Simulation summary

Zr$_3$MoAl$_2$N$_2$ (P3m1) by DFT (r2SCAN) -> atomic volume 15.5 Å^3/atom
BaAu$_2$Sn$_2$(100) (P4/nmm), 7.1-Å-thick slab by DFT (LDA) (remark: doubtful: it includes the strain energy of another functional's geometry) -> specific surface energy 1.01 J m-2
LaAuS$_2$ (Pnnm), chlorine dopant on a sulfur site (Cl$_\text{S}$), 1 of 16 replaced by PET-MAD-S 1.6 (machine-learned potential) -> energy of substitution -0.12 eV
SrV$_3$O$_8$(110) (C2/m), 9.3-Å-thick slab by DFT (LDA) -> valence band maximum below the vacuum level 4.98 eV
Ta3W4Mo2 (P-3m1), neutral Ta-on-W antisite (next to 3 Mo, 4 Ta and 1 W), 36-atom cell, from the pure elements by r2SCAN+rVV10+SOC (remark: doubtful: it includes the strain energy of another functional's geometry) -> formation enthalpy -0.04 eV
FeCo5 (P-62m), (10-10) surface, 3.7 Å film by hybrid DFT (HSE06) (remark: doubtful: the cells may be in different spin or electronic states, so their differences needn't come from the stated change) -> net magnetic moment μ 2.17 μB per atom
Fr2MoOCl5 (I4mm) by DFT-PBEsol -> elastic tensor component C$_{33}$ 18.54 GPa, elastic tensor component C$_{44}$ 6.93 GPa, max. atomic spin moment m$_s$ 0.443 Bohr magnetons, Poisson's ratio ν$_H$ in the Hill approximation 0.280, polycrystalline longitudinal elastic wave velocity v$_l$ 2.013 km/s, transverse acoustic velocity v$_T$ in polycrystalline form 1.114 km/s
Mo$_3$Cr(110) (P4/mmm), 6.5-Å-thick slab by PBEsol+DMFT -> largest screened d-shell local moment in the paramagnetic phase 0.590 Bohr magnetons, largest equal-time local magnetic moment of any d shell 2.177 Bohr magnetons, quasiparticle mass enhancement factor m*/m$_b$ 1.258
WNi$_4$ (C2/m), gold dopant on a nickel site (Au$_\text{Ni}$), 1 of 24 replaced by optB86b-vdW -> DOS within ~0.4 eV of E$_F$ 0.967 states/eV per atom
Mg$_4$Ce$_2$PtCu (Pm) by DFT-PBEsol -> net magnetic moment μ 0.21 μB per atom
Cs3PtO4 (I4/mmm), N substituting for O, 1 in 16 by hybrid DFT (HSE06) (remark: doubtful: the cells may differ in a second way, such as a distortion that only some of them made, so their differences needn't come from the stated change) -> DOS within ~0.4 eV of E$_F$ 0.434 states/eV per atom
Zn$_2$Ga (I4/mmm), neutral antisite zinc on the gallium sublattice (Zn$_\text{Ga}$), calculated in a cell of 27 atoms by hybrid DFT (HSE06) -> DOS within ~0.4 eV of E$_F$ 0.195 states/eV per atom
Sc$_2$TaBC (C2) by DFT (r2SCAN) -> bulk modulus B 124 GPa
YC(010) (C2/m), 8.7-Å-thick slab by hybrid DFT (HSE06) -> calculated E$_{gap}$ 0.00 eV
VMo$_2$ (P2$_1$/m) by r2SCAN+SOC -> DOS within ~0.2 eV of E$_F$ 0.595 states/eV per atom
CuGePSe (R3m), bismuth dopant on a selenium site (Bi$_\text{Se}$), 1 of 13 replaced by SevenNet-0 (machine-learned potential) -> energy of substitution 1.12 eV
LiTaCoAl (F-43m) by hybrid DFT (HSE06) -> lattice parameter along the a axis 5.880 Å, volumetric mass density 8.947 g/cm^3, average nearest-neighbor distance 2.546 Å, average distance between Ta and its 8 nearest neighbours 2.546 Å
BaSr$_2$Mg (C2/m), neutral carbon interstitial (C$_\text{i}$), calculated in a cell of 32 atoms by r2SCAN+SOC -> DOS within ~0.4 eV of E$_F$ 1.084 states/eV per atom
Al$_8$Sb$_3$P$_5$ (C2) by SevenNet-0 (machine-learned potential) -> atomic volume 24.5 Å^3/atom
Sc$_5$HfZn$_6$(010) (Cmmm), 20.9-Å-thick slab by hybrid DFT (HSE06) -> DOS within ~0.2 eV of E$_F$ 0.694 states/eV per atom
BaZrPd$_2$Sb$_2$(10-10) (P-3m1), 11.8-Å-thick slab by hybrid DFT (HSE06) (remark: doubtful: it includes the strain energy of another functional's geometry) -> specific surface energy 0.97 J m-2
ZrFe$_3$Ge$_2$ (P6$_3$/mmc), ruthenium dopant on an iron site (Ru$_\text{Fe}$) (14-fold site), 1 of 18 replaced by DFT (r2SCAN) -> DOS within ~0.4 eV of E$_F$ 0.642 states/eV per atom, spin polarisation in the vicinity of the Fermi level -13.42 %, total spin moment per cell 38.29 Bohr magnetons, max. atomic spin moment m$_s$ 2.858 Bohr magnetons
YMn2Al2C (P4/mmm), Si substituting for C, 1 in 4 by DFT (r2SCAN) -> energy of substitution -0.15 eV
Zn$_8$S$_4$Se$_3$Te (Pmm2), neutral selenium-site vacancy (V$_\text{Se}$) (site 1 of 2), 32-atom supercell, referenced to the pure elements by DFT-PBEsol -> formation enthalpy 3.32 eV
orthorhombic Ag$_3$Sn(100), 7.2-Å-thick slab by DFT-PBEsol -> calculated E$_{gap}$ 0.00 eV [measured: bulk Ag3Sn (Pmmn): band gap 0 eV (a metal, no gap)]
HMnOCl (Cmc2$_1$), neutral oxygen-site vacancy (V$_\text{O}$), calculated in a cell of 32 atoms by DFT (r2SCAN) -> total spin moment per cell 0.000 Bohr magnetons, max. atomic spin moment m$_s$ 4.393 Bohr magnetons
CuSbSnS$_4$ (Imma), lead dopant on a tin site (Pb$_\text{Sn}$), 1 of 4 replaced by hybrid DFT (HSE06) -> DOS within ~0.4 eV of E$_F$ 0.249 states/eV per atom
Zr6N5 (C2/m), O substituting for N (site 1 of 3), 1 in 15 by DFT (r2SCAN) -> DOS within ~0.4 eV of E$_F$ 0.370 states/eV per atom
HfTa2NbC4 (R3m) by v2-sregTM -> DOS within ~0.2 eV of E$_F$ 0.290 states/eV per atom
V$_3$Fe$_2$ (P4/mmm) by DFT-PBEsol -> lattice parameter along the a axis 2.866 Å, cell length c 14.21 Å, volumetric mass density 7.528 g/cm^3, average nearest-neighbor distance 2.469 Å, minimum atomic pair distance r$_{min}$ 2.452 Å
TaFe2Pt (I-4m2) by DFT-PBEsol -> DOS within ~0.4 eV of E$_F$ 0.877 states/eV per atom, spin polarisation in the vicinity of the Fermi level -46.57 %, max. atomic spin moment m$_s$ 2.021 Bohr magnetons
Zn$_4$Hf$_3$SnO$_{12}$ (P-1) by MACE-MPA-0 (machine-learned potential) -> formation energy per atom -2.47 eV atom⁻¹